HSE06 hybrid DFT gives Cl₂H₆MnN₂ [C2/m] a sizes of the largest moments within atomic spheres (Mn) of 4.26 μB. HSE06 hybrid DFT predicts that Br₆Cl₂MnNa₆ [Fm3̄m] has a sizes of the largest moments within atomic spheres (Mn) of 4.58 μB. HSE06 hybrid DFT predicts that K5WO6 [C2/m] has a sizes of the largest moments within atomic spheres (O) of 0.26 μB. HSE06 hybrid DFT gives Mg2CoCl6 [P-31m] a sizes of the largest moments within atomic spheres (Co) of 2.69 μB. HSE06 hybrid DFT gives F₅GeMnNa [C2/c] a sizes of the largest moments within atomic spheres (Mn) of 4.30 μB. HSE06 hybrid DFT predicts that Li₂NiO₆Rh₂ [C2/m] has a sizes of the largest moments within atomic spheres (Ni) of 1.17 μB, a sizes of the largest moments within atomic spheres (Rh) of 0.37 μB and a sizes of the largest moments within atomic spheres (O) of 0.16 μB. HSE06 hybrid DFT gives Na2AgSrF8 [P-1] a sizes of the largest moments within atomic spheres (Ag) of 0.36 μB and a sizes of the largest moments within atomic spheres (F) of 0.24 μB. HSE06 hybrid DFT gives Li₂O₆TiV₂ [P1̄] a sizes of the largest moments within atomic spheres (V) of 1.49 μB.